Calculated properties

HSE06 hybrid DFT run on cubic cesium zirconium fluoride Cs2ZrF6 (Fm-3m) finished: magnetic moment = 0.0 Bohr magnetons per atom
r2SCAN meta-GGA run on orthorhombic gadolinium copper gold germanide Gd2CuAuGe2 (Pmn21) finished: magnetic moment = 0.0 Bohr magnetons per atom
r2SCAN meta-GGA run on tetragonal sodium lithium fluoride Na4LiF5 (I4/mmm) finished: magnetic moment = 0.0 Bohr magnetons per atom
r²SCAN+U run on monoclinic rubidium cobalt oxide Rb3Co2O5 (Cm) finished: magnetic moment = 0.0 Bohr magnetons per atom
r2SCAN meta-GGA run on RbLaTc2O6 (Pmma) finished: magnetic moment = 0.0 Bohr magnetons per atom
r2SCAN meta-GGA run on BaCoH7 (Imm2) finished: magnetic moment = 0.0 Bohr magnetons per atom
r2SCAN meta-GGA run on hexagonal scandium zirconium tantalum boride ScZrTaB6 (P-6m2) finished: magnetic moment = 0.0 Bohr magnetons per atom
r²SCAN+rVV10 run on trigonal lanthanum aluminum germanide LaAl2Ge2 (P-3m1) finished: magnetic moment = 0.0 Bohr magnetons per atom
r2SCAN meta-GGA run on hexagonal calcium nickel carbide CaNi2C (P6422) finished: magnetic moment = 0.0 Bohr magnetons per atom
r2SCAN meta-GGA run on tetragonal iron cobalt phosphide FeCo3P2 (P4mm) finished: magnetic moment = 0.0 Bohr magnetons per atom
r²SCAN+U run on tetragonal zinc cobalt iron oxide ZnCo3Fe8O16 (P-4m2) finished: magnetic moment = 1.1 Bohr magnetons per atom
DFT (PBE) run on orthorhombic intermetallic TiNi4Zn (Amm2) finished: magnetic moment = 0.0 Bohr magnetons per atom
r2SCAN meta-GGA run on monoclinic Ge2Li6O7 (C2/c) finished: magnetic moment = 0.0 Bohr magnetons per atom
r2SCAN meta-GGA run on rhombohedral MnO6Te2Tl2 (R-3m) finished: magnetic moment = 0.0 Bohr magnetons per atom
r²SCAN+U run on rhombohedral NiO13Te6 (R-3) finished: magnetic moment = 0.0 Bohr magnetons per atom
r²SCAN+rVV10 run on Dion–Jacobson Ca2O10RbTa3 finished: magnetic moment = 0.0 Bohr magnetons per atom
r²SCAN+rVV10 run on rhombohedral lithium lead fluoride Li2PbF6 (R-3) finished: magnetic moment = 0.0 Bohr magnetons per atom
r²SCAN+rVV10 run on K2BeGe3 (Imm2) finished: magnetic moment = 0.0 Bohr magnetons per atom
r2SCAN meta-GGA run on Cu3Au2O6 (C2) finished: magnetic moment = 0.0 Bohr magnetons per atom
r2SCAN meta-GGA run on Li2Pd5F12 (Immm) finished: magnetic moment = 0.0 Bohr magnetons per atom
r2SCAN meta-GGA run on orthorhombic intermetallic HoMgCu2Zn2 (Imm2) (remark: 4f moments left out) finished: magnetic moment = 0.0 Bohr magnetons per atom
r2SCAN meta-GGA run on NH4P (P21/c) finished: magnetic moment = 0.0 Bohr magnetons per atom
DFT (PBEsol) run on cubic intermetallic Pa3Sn4 (I-43d) finished: magnetic moment = 0.0 Bohr magnetons per atom
DFT (PBE) run on Sc5NiSi4 (C2/c) finished: magnetic moment = 0.0 Bohr magnetons per atom
HSE06 hybrid DFT run on LuCrO3 (Pnma) finished: magnetic moment = 0.0 Bohr magnetons per atom
r2SCAN meta-GGA run on monoclinic potassium molybdenum fluoride KMo2F7 (C2) finished: magnetic moment = 0.0 Bohr magnetons per atom
r2SCAN meta-GGA run on rhombohedral lithium samarium sulfide LiSmS2 (R-3m) (remark: 4f moments left out) finished: magnetic moment = 0.0 Bohr magnetons per atom
DFT (PBE) run on orthorhombic intermetallic Fe3Co8Ga (Immm) finished: magnetic moment = 1.8 Bohr magnetons per atom
r²SCAN+rVV10 run on triclinic cesium vanadium telluride CsV3Te3 (P-1) finished: magnetic moment = 0.0 Bohr magnetons per atom
r²SCAN+rVV10 run on MgSc2S4 (Fd-3m) finished: magnetic moment = 0.0 Bohr magnetons per atom
r2SCAN meta-GGA run on hexagonal intermetallic CaCu5 (P6/mmm) finished: magnetic moment = 0.0 Bohr magnetons per atom
r2SCAN meta-GGA run on cubic lithium tantalum niobium sulfide Li6TaNbS8 (F-43m) finished: magnetic moment = 0.0 Bohr magnetons per atom